Calculated properties

We ran HSE06 on r²SCAN geometries on an O atom (bonded to 1 Ga and 2 Zn at 1.81 to 1.99 Å) in underdense amorphous InGaZnO₄ of density 4.75 g/cm³ (pristine, quenched model 1) (remark: such values missed their lab check; a learned potential made the glass) and found that its ¹⁷O C_Q is 4.52 MHz.